Computed values

Calculations on MoCp2 adsorbed on Si-terminated hexagonal MoSi2(10-11) with r²SCAN+rVV10//rev-vdW-DF2 (remark: the same calculation in rev-vdW-DF2 missed its lab check; the surface itself rearranges) yield a formation energy relative to Mo(s), CH$_{4}$(g) and H$_{2}$(g) of 10.69 eV.

Calculations on amorphous gallium zinc oxide (5:1 Ga:Zn) with one O replaced by Cl (in place of an O atom that had three Ga neighbors at 1.85, 1.85 and 1.89 Å, Fermi level at the bottom of the conduction band, with 1/2 Cl$_{2}$ and 1/2 O$_{2}$ as references) with DD-PBE0 (remark: a learned potential made the glass; not checked against measurements; one site in one model; the ion has left its site, so it's more like an interstitial near a neutral vacancy) yield an energy required to form the defect in charge state -1 of 2.65 eV.

With HISS, we obtain for an In vacancy near the interface of Al2O3 on cation-terminated In0.5Ga0.5As(001) (6.4 Å into the In0.5Ga0.5As from interface 2, the lower cation-terminated (001) face of In0.5Ga0.5As against Al2O3, at a site bonded to 4 As, Fermi level at the VBM of In0.5Ga0.5As, against tetragonal In) (remark: one site in one model; the defect moves or rebonds away from this site; a hybrid's energy for a metal is a doubtful reference; not checked against measurements) a formation energy of the +3 charge state of 2.61 eV, a formation energy of the +2 charge state of 3.41 eV, a formation energy of the +1 charge state of 3.37 eV and a formation energy of the 0 charge state of 4.31 eV.

With RPBE//rev-vdW-DF2, we obtain for Ir(100) with adsorbed SiF (remark: the same calculation in rev-vdW-DF2 missed its lab check) a formation energy referenced to gas-phase HF, SiH$_{4}$ and H$_{2}$ of -3.66 eV.

Calculations on a Ge vacancy near the interface between SiO$_{2}$ and relaxed Si$_{0.25}$Ge$_{0.75}$(001) (4.7 Å into the Si$_{0.25}$Ge$_{0.75}$ from interface 2, site bonded to 3 Ge and 1 Si, Fermi level set to the Si$_{0.25}$Ge$_{0.75}$ valence-band maximum, relative to Ge) with r²SCAN (remark: one site in one model; includes a wider rearrangement of the stack; not converged with the cell's size; not checked against measurements) yield a formation energy of the -1 charge state of 3.08 eV, a formation energy of the -3 charge state of 4.11 eV and a formation energy of the -4 charge state of 5.02 eV.

Calculations on the O interstitial near the amorphous HfO$_{2}$/monolayer MoS$_{2}$ interface (0.4 Å into the monolayer MoS2 from interface 1, bonded to 3 Hf at charge +1, bonded to 3 Hf at charge -2, Fermi level at the VBM of monolayer MoS2, against O2 molecules) with HSE06+D3(BJ) (remark: one site in one model; the defect moves or rebonds away from this site; its depth differs with its charge; not checked against measurements) yield a formation energy of the +1 charge state of -0.15 eV.

With HISS, we obtain for an H interstitial near the Al$_{2}$O$_{3}$/Al$_{0.25}$Ga$_{0.75}$N(0001) interface (0.9 Å into the Al0.25Ga0.75N from interface 2, the N face, (000-1), of Al0.25Ga0.75N against Al2O3, bonded to 1 N at charge +1, bonded to 2 Al at charge -1, Fermi level at the VBM of Al0.25Ga0.75N, against H2 molecules) (remark: one site in one model; its depth differs with its charge; not checked against measurements) a formation energy of the -1 charge state of 4.77 eV.

Calculations on CH3CC adsorbed on Al-terminated D023-ZrAl3(110) with r²SCAN+rVV10//rev-vdW-DF2 (remark: the same calculation in rev-vdW-DF2 missed its lab check) yield an energy of formation from CH$_{4}$(g) and H$_{2}$(g) of 4.01 eV.